Computed values

crystal & system & method & remark & result \\
\hline
Sb-substituted NiAl(100) (Al-terminated, one Al → Sb, site depth 2.9 Å) & - & rev-vdW-DF2 & this method missed its lab check on pure metals; the clean slab may be magnetic & substitution energy E$_{sub}$ with SbH$_3$ gas minus 3/2 H$_2$ as the Sb reservoir and solid Al as the Al reservoir 0.67 eV \\
substitutional Al at a site 4.6 Å below the W(100) surface & - & RPBE on rescaled rev-vdW-DF2 geometries & the same calculation in rev-vdW-DF2 missed its lab check on pure metals & energy to replace one tungsten atom with aluminum using the elemental solids as reservoirs 0.46 eV \\
Ta substituting for one Si atom at a depth of 0.5 Å in Si/Ti-terminated C54-TiSi$_2$(131) & a < b < c setting & r2SCAN+rVV10 on rescaled rev-vdW-DF2 geometries & the same calculation in rev-vdW-DF2 missed its lab check on pure metals & energy to replace one silicon atom with tantalum using the elemental solids as reservoirs 0.50 eV; E$_{segr}$ from a like site at 4.6 Å depth to this site (negative if exothermic) -1.08 eV \\
substitutional Sc at the Ti site 3.1 Å below the Si/Ti-terminated TiSi(210) surface & b shortest, a longest axis (b < c < a) & BEEF-vdW on rescaled rev-vdW-DF2 geometries & the same calculation in rev-vdW-DF2 missed its lab check on pure metals & energy to replace one titanium atom with scandium using the elemental solids as reservoirs 0.18 eV; E$_{segr}$ from a like site at 5.1 Å depth to this site (negative if exothermic) -0.06 eV \\
Ta-substituted ZrSi$_2$(021) (Si-terminated, one Si → Ta, site depth 5.6 Å) & b > a > c, Ta off-site after relaxation & r2SCAN+rVV10 on rescaled rev-vdW-DF2 geometries & the same calculation in rev-vdW-DF2 missed its lab check on pure metals & energy to replace one silicon atom with tantalum using the elemental solids as reservoirs 1.91 eV \\
single Pd-for-Mo substitution 2.3 Å deep in the Mo/Si-terminated (110) slab of tetragonal MoSi$_2$ & - & BEEF-vdW on rescaled rev-vdW-DF2 geometries & the same calculation in rev-vdW-DF2 missed its lab check on pure metals & energy to replace one molybdenum atom with palladium using the elemental solids as reservoirs 1.87 eV; E$_{segr}$ from a like site at 4.6 Å depth to this site (negative if exothermic) -0.33 eV \\
substitutional Ag at a site 0.7 Å below the Mo(111) surface & - & BEEF-vdW on rescaled rev-vdW-DF2 geometries & the same calculation in rev-vdW-DF2 missed its lab check on pure metals & energy to replace one molybdenum atom with silver using the elemental solids as reservoirs 1.02 eV; E$_{segr}$ from a like site at 5.2 Å depth to this site (negative if exothermic) -1.30 eV \\